First-principles data

compound & method & result \\
\hline
an adatom of Ti on free-standing monolayer 1T-SnSe2 & rev-vdW-DF2 & equilibrium charge state at midgap 1 e \\
in-layer Pt interstitial defect in free-standing ML 2H-WSe$_2$ & HSE06 hybrid DFT & equilibrium charge state at midgap 0.00 e; stable charge state, max. 1 e; stable charge state, min. -1 e \\
In adsorbed on free-standing monolayer 1T-SnS$_2$ & r2SCAN+rVV10 & equilibrium charge state at midgap 1 e \\
interstitial Pt inside the layer in free-standing monolayer 1T-PtSe2 & rev-vdW-DF2 & equilibrium charge state at midgap 0.00 e \\